DFT results

formula	space group	case	method	remark	result
amorphous oxide of Ga and Zn in the atomic ratio 1:5	-	O atom (neighbours Zn at 1.87 Å (which has 3 O), Zn at 1.89 Å (4 O), Zn at 1.89 Å (4 O), Zn at 2.20 Å (5 O); 3.66 Å from the defect) at an O vacancy (charge +2; the missing O was bonded to 4 Zn; nearest metals Zn at 2.3 Å, Zn at 2.4 Å, Zn at 2.6 Å, Zn at 3.3 Å and Zn at 3.4 Å)	HSE06 ΔSCF on r2SCAN geometries	not checked against measurements; a learned potential made the glass; without the cell's charged background, about 0.2 eV higher per unit of positive charge	E_B(O 1s) − ⟨E_B(O 1s, defect-free film)⟩ 0.61 eV
OsAl	Pm-3m, cubic	Br_i, under 1 bar of Br2, if no compound forms	PBEsol on rescaled r2SCAN geometries	not checked against measurements; the small cell strains the interstitial, raising its energy	log₁₀ c_eq (dissolved Br atoms per host atom, T = 100 °C) -110.5; log₁₀ c_eq (dissolved Br atoms per host atom, T = 400 °C) -63.5; log₁₀ c_eq (dissolved Br atoms per host atom, T = 800 °C) -41.7